At the DFT (r2SCAN) level, L12 MnPt3 (Pm-3m) shows a calculated density of 17.80 g cm⁻³, a formation energy with respect to competing phases of -41 meV per atom, an E_coh of 5.58 eV/atom and a D(EF) of 0.72 per eV per atom.
At the DFT (PBE) level, CsCl-type BePd shows a calculated density of 8.47 g cm⁻³, a formation energy with respect to competing phases of -139 meV per atom, an E_coh of 4.30 eV/atom and a D(EF) of 0.49 per eV per atom. As measured, it has a density of 8.54 g/cm³ (X-ray density).
According to DFT (r2SCAN), KYCu2P2 (potassium yttrium copper phosphide) (P-3m1, trigonal) has a calculated density of 4.37 g cm⁻³, an E_coh of 4.12 eV/atom and a D(EF) of 0.17 per eV per atom.
At the optB86b-vdW level, Li2IrF (lithium iridium fluoride) (P6_3/mmc, hexagonal) shows a calculated density of 8.81 g cm⁻³, a formation energy with respect to competing phases of 55 meV per atom and a D(EF) of 0.39 per eV per atom.